When ScZrSi2As2 [P4mm, #99] is calculated with r2SCAN-L, the volume is 18.3 Å³ per atom.
When V7Ge [Pm-3] is calculated with OFR2, the volume is 13.2 Å³ per atom.
We ran hybrid DFT (HSE06) on AgCu2PS4 [I-42m, #121] and found that its theoretical band gap is 2.54 eV.
When PdCuIn2 [P4/mmm, #123] is calculated with DFT (r2SCAN), the density of states within about 0.2 eV of the Fermi level is 0.263 states/eV per atom, the mean Fermi velocity is 10.23 10⁵ m/s, the Drude plasma energy (mean over directions) is 7.098 eV, the Drude plasma energy (in the basal plane) is 7.152 eV, the Drude plasma energy (along c) is 6.989 eV and the resistivity times mean free path, ρλ (mean over directions) is 11.44 10⁻¹⁶ Ω m².